First-principles data

Within transition-state theory on ωB97M-V//r2SCAN+rVV10, the reaction PhCOOH → C7H5O2* + H* (by O-H scission, opening one of the surface's Si-O bonds; PhCOOH = benzoic acid) on amorphous SiO2 surface with an OH density of 4.1 nm⁻² (1.45 nm² supercell, gas pressure 10 Pa) (remark: r2SCAN+rVV10 missed its lab check on sticking probabilities; one patch of a glass that a learned potential made; the slab has a lower form; with estimated vibrations) is found to have a common logarithm of the forward reaction rate coefficient (per second, from the adsorbed state) at 250 °C of 1.6.

The reaction [C6H13S]* + Hf(NMe2)4 → NMe2* + [C6H13S]Hf(NMe2)3 (Hf(NMe2)4 = tetrakis(dimethylamido)hafnium) at a full inhibitor layer of hexanethiol (bound by HexSH + OH* → C6H13S* + H2O; 4.2 per nm²) on amorphous HfO2 with 6.7 OH per nm² (1.19 nm² cell, gas at 10 Pa) was studied in transition-state theory on rev-vdW-DF2//r2SCAN+rVV10 (remark: not checked against measurements; from a constrained structure, not a true saddle; one patch of a glass that a learned potential made; the constraint may raise the top; the products lie above the transition state; with estimated vibrations), where its common logarithm of the forward reaction rate coefficient (per second, from the adsorbed state) at 250 °C equals -14.9.

Within transition-state theory on rev-vdW-DF2//r2SCAN+rVV10, the reaction O-H* + MoOF4 → O-MoOF3* + HF at a full inhibitor layer of aniline (bound by aniline + OH* → C6H6N* + H2O; 4.5 per nm²) on amorphous Al2O3 surface with an OH density of 7.2 nm⁻² (1.11 nm² supercell, gas pressure 10 Pa) (remark: not checked against measurements; from a constrained structure, not a true saddle; one patch of a glass that a learned potential made; the slab has a lower form; the true top may be higher; with estimated vibrations) is found to have a common logarithm of the forward reaction rate coefficient (per second, from the adsorbed state) at 400 °C of -4.2.

The reaction [C2H3O2]* + WCl5 → Cl* + [C2H3O2]WCl4 at a full inhibitor layer of acetic acid (bound by AcOH + NH2* → C2H3O2* + NH3; 4.3 per nm²), less one molecule per cell, on amorphous Si3N4 with surface densities of 4.3 NH2 and 4.3 NH per nm² (1.16 nm² supercell, gas pressure 10 Pa) was studied in transition-state theory on rev-vdW-DF2//r2SCAN+rVV10 (remark: not checked against measurements; its edge-sharing tetrahedra may be unusually reactive; one patch of a glass that a learned potential made; the slab has a lower form; with estimated vibrations), where its common logarithm of the forward reaction rate coefficient (per second, from the adsorbed state) at 400 °C equals -1.4.